wurtzite LiBr (space group P63mc), at 4.5 GPa | WC | m_e*: 0.38 m_0
monoclinic GaInO3 (space group P2/m, monoclinic) | GGA-PBEsol | m_e*: 0.23 m_0
triclinic C5H12Cl2N4OZn (space group P-1, triclinic), at 1.5 GPa | optB88-vdW+U (remark: doubtful) | m_e*: 3.05 m_0
AgCdSbS4 (space group I-4) | r2SCAN meta-GGA | m_e*: 0.30 m_0